1. NbCr2Se6 (C2/m): rVV10 formation energy -0.55 eV/atom
2. SnNi2Se2S (C2/m): DFT-PBEsol density of states within about 0.4 eV of the Fermi level 0.541 states/eV per atom, shear modulus (Hill average) 29.96 GPa, Young's modulus (Hill average) 78.62 GPa, highest zone-centre vibration of the computed cell 331.8 cm⁻¹, energy of mixing from SnNi2Se3 and SnNi2S3 in the P-3m1 structure 5.992 meV/atom, Poisson's ratio (Hill average) 0.312
3. ordered Ga0.5Al0.5As (P-3m1): DFT-PBEsol density of states within about 0.4 eV of the Fermi level 0.373 states/eV per atom
4. ordered Ru2Si0.5Ge0.5 (Pmn2_1): BEEF-vdW theoretical band gap 0.00 eV